Simulation summary

compound	symmetry	method	remark	alloy formation enthalpy from the I4/mcm parent compounds CaB₂C₂ and PbB₂C₂ [meV atom⁻¹]
CaPbB₄C₄	I422	optB88-vdW	doubtful: the cell and its end members may not have kept one structure	22.60